Computed values

When HfSSe (P3m1, no. 156) (-1.6% (0001) biaxial strain) is calculated with PBE0-1/3, the computed energy gap is 1.9 eV.
We ran PBEsol on InAlSb2 (P-4m2) and found that its computed energy gap is 0.4 eV.
When CsK2Br3 (P-3m1) is calculated with DD-RSH-CAM, the computed energy gap is 7.5 eV.
When PbCuRhTi (F-43m, no. 216) is calculated with PBEsol+DMFT, the computed energy gap is 0.0 eV.
When La6As2PSb3 (C2/m, no. 12) is calculated with PBEsol, the computed energy gap is 0.0 eV.
When Nb3TaP2N2 (Cm, no. 8) is calculated with LDA, the computed energy gap is 0.0 eV.
When 2H-niobium(IV) selenide is calculated with r2SCAN+rVV10, the computed energy gap is 0.0 eV. Experiment gives it a band gap of 0 eV (2H, a metal, no gap).
When alpha-plumbic oxide (shear strain of +3.6% between the [001] and [100] directions) is calculated with HSE06, the computed energy gap is 0.4 eV. Experimentally, unstrained PbO2 (β, P42/mnm) has an optical gap of 1.7 eV.
When lanthanum oxytelluride (I4/mmm, no. 139) is calculated with DD-RSH-CAM (remark: doubtful: the k-points may have missed a band edge, or a crossing of bands), the computed energy gap is 3.0 eV.
We ran PBEsol on Pt2Ir2Ba4C3N (Fmmm, no. 69) and found that its computed energy gap is 0.0 eV.
We ran HISS+SOC on VCu2TeS3 (Cm, no. 8) ((001)-plane biaxial strain: +1.5%, cell clamped out of plane) and found that its computed energy gap is 0.0 eV.
We ran LDA on Al2STe2 (Imm2, no. 44) (at the lattice parameters of Ga2STe2) and found that its computed energy gap is 2.2 eV.